Formula	Case	Functional	N(E) within ~0.2 eV of EF [states/eV per atom]	Fermi-surface average of vF [10⁵ m/s]	Elastic strain energy [meV/atom]	avg. in-plane stress (+ = tension) [GPa]
molybdenum (Mo)	(001) biaxial strain, ε = +0.75%	PBE	0.628	7.764	2.854	3.893